First-principles data

According to HSE, a neutral vacant Cl site (Va_Cl) in VInCsCl6 (P312) (27-atom simulation cell) (remark: not the ground state) has a calculated maximum bandgap in the neighbourhood of the Fermi energy of 1.674 eV, a calculated HOMO-LUMO gap of 0.684 eV, a total spin magnetic moment of the cell of 8 μB and a largest on-site spin moment of 2.481 μB.
At the WC level, CaKRbH4 (I4mm) shows a calculated maximum bandgap in the neighbourhood of the Fermi energy of 3.237 eV and a calculated HOMO-LUMO gap of 3.237 eV.